formula, space group, system, theory, remark, result
Mg4In2AsPN8, Pm, -, DFT-LDA, doubtful: it includes the strain energy of another functional's geometry, ΔHf -0.8 eV/atom
NaAu3ZrTe4, P-43m, "neutral Zr-on-Na antisite, 36-atom cell", r2SCAN meta-GGA, "doubtful: the moment doesn't fit the electron count, so bands are partly filled on this k-mesh", net μ_spin per cell 1.274 μ_B; maximum local spin moment 0.774 μ_B
Ca4Cu, P-1, "Li on the Cu site, site fraction 1/6", r2SCAN meta-GGA, -, average DOS within approximately ±0.4 eV of the Fermi level 0.919 states/eV per atom
MgIrNiGa, F-43m, "Pd on the Ni site, site fraction 1/8", HSE06 hybrid DFT, doubtful: it includes the strain energy of another functional's geometry, substitution energy -0.8 eV
Cu4O3, I41/amd, "Ge on the Cu site (4-fold site), site fraction 1/16", r2SCAN meta-GGA, -, lattice constant a 5.832 Å; cell parameter along the c axis 9.853 Å; average bond length at the dopant site (4 nearest neighbors) 1.921 Å; lattice volume change on a per-atom basis 1.056 %
Heusler MgNi2In (110), Fm-3m, 8.6 Å slab, WC, doubtful: it includes the strain energy of another functional's geometry, surface energy γ 1.3 J/m²
MnSe, R-3m, "neutral Se-on-Mn antisite (7-fold site), 24-atom cell", DFT (PBEsol), not the ground state, spin polarization near EF -16.71 %; net μ_spin per cell 42.36 μ_B; maximum local spin moment 3.964 μ_B
K2CdGeSe4 (100), I-4, 11.3 Å slab, HSE06 hybrid DFT, -, EA 3.4 eV
fluorite-type platinum dialuminide, -, "Zn on the Al site, site fraction 1/16", PET-OMAD-S (machine-learned potential), -, substitution energy 0.8 eV
In3Ga3SSe5, Cm, "sheet, 1 layer", rVV10, -, EA 4.7 eV
SrAu2ZnSn (100), I-4m2, 11.0 Å slab, r2SCAN meta-GGA, -, average DOS within approximately ±0.2 eV of the Fermi level 0.443 states/eV per atom
MgHfPtZn, F-43m, -, DFT (PBEsol), -, average DOS within approximately ±0.2 eV of the Fermi level 0.452 states/eV per atom; Fermi velocity averaged over the Fermi surface 4.301 10⁵ m/s; Hill shear modulus 49.47 GPa; VRH Young's modulus 132.2 GPa; elastic stiffness constant C11 166.1 GPa; elastic stiffness constant C12 118.4 GPa